{"compound": "TaGeSi", "space_group": "I4mm, No. 107", "method": "MACE-MPA-0 (machine-learned potential)", "lowest zone-center optical phonon frequency (negative if imaginary) [cm-1]": 138.8}
{"compound": "LaB6", "space_group": "Pm-3m, No. 221", "system": "constrained to the CaB6 lattice", "method": "GGA-PBEsol", "lowest zone-center optical phonon frequency (negative if imaginary) [cm-1]": 187.2}